Calculated properties

formula & space group & system & theory & density of states within about 0.4 eV of the Fermi level [states/eV per atom] \\
\hline
hexagonal close-packed ruthenium metal & - & vanadium on a lattice site, 2.78% V & r2SCAN & 0.795 \\
CaPdZn11 & P-1 & neutral Zn vacancy (site 6 of 7), 26-atom cell & OFR2 & 0.335 \\
La$_3$Pd$_2$Ag & #167 & neutral La-on-Ag antisite defect, 24-atom cell & PBEsol & 0.957 \\
Zr$_4$InC$_2$Se & #187 & Zr-site Hf (site 2 of 2), 1 in 16 & PBEsol & 0.254 \\